Simulation summary

TiSi2 (Cmcm), added P atom, Si-site kick-out, with the displaced Si kept in the cell; RPBE (remark: not checked against measurements); formation energy relative to the most stable P site in the extreme Ti-rich limit, where a native defect has zero formation energy: 4.82 eV; formation energy relative to the most stable P site in the extreme Si-rich limit, where a native defect has zero formation energy: 3.73 eV; relative formation energy of P (most stable site = 0) at chemical potentials midway between the two limits: 4.28 eV
amorphous InGaZnO_x (In/Ga/Zn molar ratio 2/1/2), O atom (bonded to 3 In and 1 Zn; 3.29 Å from the defect) at two interstitial H from a split H2 (charge 0; as one H on metal and a hydroxyl; the metals nearest to either H are Zn at 1.6 Å, In at 2.7 Å, In at 2.8 Å, Zn at 2.8 Å and In at 3.1 Å); DFT (r2SCAN) (remark: not checked against measurements; a learned potential made the glass; with the core hole its sign may differ); initial-state chemical shift of the O 1s binding energy from its mean in the defect-free film: 0.20 eV; O 1s binding energy shift in the initial-state approximation, relative to the same atom without the defect: -0.23 eV